First-principles data

crystal  system  theory  remark  result
α-cristobalite SiO2(101) with 2.4 OSiMe3 and 2.4 OH per nm²  band of the symmetric Si-C stretch of CH3 bonded to Si (mixed with the motion of the slab's own bonds; 4 modes per cell), 1.6 nm² cell  r²SCAN+rVV10  one of several forms of this termination  mean bond length ⟨r⟩ of the stretching bonds 1.860 Å; Cartesian IFC between the bonded atoms in the bond direction 15.2 eV/Å²
Si(100)-(2×1), with one NH2 and one H on each dimer, and every NH2 on the same side of the row  band of the antisymmetric N-H stretch of NH2 bonded to Si (the lower in wavenumber of 2 such; one mode per cell) at the reacting site after the step N-H* + MoO2Cl2 → N-MoO2Cl* + HCl, 1.2 nm² cell  PBEsol  the product may have lower forms  mean bond length ⟨r⟩ of the stretching bonds 1.026 Å
β-Si$_3$N$_4$(0001) functionalized with NH$_2$ at 6.0/nm² and NH at 6.0/nm²  band of the antisymmetric C-H stretch of CH3 bonded to Si (6 modes per cell) at the reacting site after the step N-H* + SiMe3Cl → N-SiMe3* + HCl, 1.5 nm² cell  r²SCAN+rVV10  the product may have lower forms  mean bond length ⟨r⟩ of the stretching bonds 1.095 Å; Cartesian IFC between the bonded atoms in the bond direction 29.9 eV/Å²
OH-terminated α-Al$_2$O$_3$(0001) with 15.3 bridging OH nm⁻²  band of the O-H stretch of OH bonded to two Al (the lower in wavenumber of 2 such; 7 modes per cell), 1.4 nm² cell  PBEsol  -  mean bond length ⟨r⟩ of the stretching bonds 0.973 Å
hydroxylated m-HfO$_2$($\bar{1}$11) with 2.3 terminal and 2.3 bridging OH groups per nm²  band of the symmetric Si-C stretch of CH3 bonded to Si (one mode per cell) at the reacting site after the step O-H* + SiMe3Cl → O-SiMe3* + HCl, 1.3 nm² cell  rev-vdW-DF2  the product may have lower forms  mean bond length ⟨r⟩ of the stretching bonds 1.882 Å
AlN(10-10), with one NH2 on each top Al and one H on each top N  band of the C-H stretch of CH2 bonded to C and N (the 2nd highest in wavenumber of 3 such; one mode per cell) at the reacting site after the step N-H* + Hf(NEtMe)4 → N-Hf(NEtMe)3* + HNEtMe, 0.9 nm² cell  r²SCAN+rVV10  the product may have lower forms  mean bond length ⟨r⟩ of the stretching bonds 1.101 Å